compound	functional	relative energy (starting structure = 0) [eV]
Si: silicon with 4 O added and 1 Si removed, structure 9b5f59	PBEsol	-0.75